{"formula": "Hf5CuSn3 intermetallic", "sg": "P63/mcm", "case": "-2.4% uniaxial strain along [0001]", "xc": "PBEsol", "strain averaged over the two transverse directions [%]": 0.493}
{"formula": "Ti2CN", "sg": "R-3m", "case": "+4.5% uniaxial strain along [1-100]", "xc": "PBE", "strain averaged over the two transverse directions [%]": -0.871}
{"formula": "Sr3HfZr2O9", "sg": "P4/mmm", "case": "-1% uniaxial strain along [001]", "xc": "r2SCAN", "strain averaged over the two transverse directions [%]": 0.185}
{"formula": "Nb3Mo3PtAl intermetallic", "sg": "R3", "case": "+2% uniaxial strain along [0001]", "xc": "PBE", "strain averaged over the two transverse directions [%]": -0.696}
{"formula": "HfTaAlC", "sg": "P-3m1", "case": "+1.2% uniaxial strain along [0001]", "xc": "PBE", "strain averaged over the two transverse directions [%]": -0.279}
{"formula": "Er2CuAl3", "sg": "R-3m", "case": "-0.8% uniaxial strain along [0001]", "xc": "LDA", "strain averaged over the two transverse directions [%]": 0.194}
{"formula": "Cu2ZnSnS4 (CZTS)", "sg": "I-42m", "case": "+1.6% uniaxial strain along [001]", "xc": "r2SCAN", "strain averaged over the two transverse directions [%]": -0.595}
{"formula": "BaCaF2Cl2", "sg": "P4mm", "case": "-0.8% uniaxial strain along [001]", "xc": "LDA", "strain averaged over the two transverse directions [%]": 0.305}
{"formula": "beta-MnO2", "sg": "P42/mnm", "case": "+1.5% uniaxial strain along [110]", "xc": "PBEsol", "strain averaged over the two transverse directions [%]": -0.235}
{"formula": "tantalum tungsten molybdenum sulfide TaW2MoS8", "sg": "P3m1", "case": "+1.5% uniaxial strain along [1-100]", "xc": "r2SCAN+D3(BJ)", "strain averaged over the two transverse directions [%]": -0.275}
{"formula": "tantalum vanadium carbide Ta5VC6", "sg": "P-3m1", "case": "-1.5% uniaxial strain along [11-20]", "xc": "PBE", "strain averaged over the two transverse directions [%]": 0.386}
{"formula": "layered LiTiO2", "case": "+1.6% uniaxial strain along [1-100]", "xc": "PBEsol", "strain averaged over the two transverse directions [%]": -0.333}
{"formula": "GeSi3C3Sn", "sg": "R3m", "case": "+0.5% uniaxial strain along [1-100]", "xc": "PBEsol", "strain averaged over the two transverse directions [%]": -0.097}
{"formula": "SnO2 (tin dioxide)", "sg": "I4/m", "case": "+1.6% uniaxial strain along [001]", "xc": "PBE", "strain averaged over the two transverse directions [%]": -0.507}
{"formula": "ordered Mg0.25Zn0.75O", "sg": "P3m1", "case": "-3% uniaxial strain along [0001]", "xc": "PBEsol", "strain averaged over the two transverse directions [%]": 1.004}
{"formula": "ordered Cd0.2Zn0.8S", "sg": "R3m", "case": "+1.5% uniaxial strain along [0001]", "xc": "PBEsol", "strain averaged over the two transverse directions [%]": -0.404}